First-principles data

monoclinic HfO2 [P21/c], Ti on Hf's site, in its lowest form at each charge
functional: HSEsol
remark: not checked against measurements
minimum principal component of the elastic dipole tensor for q = 0 (positive = expansive): -10.2 eV
median of the three elastic dipole tensor eigenvalues for the defect with charge 0 (positive when the crystal tends to expand): -7.1 eV
elastic dipole tensor, max. principal value (q = 0, > 0 for expansion): -5.3 eV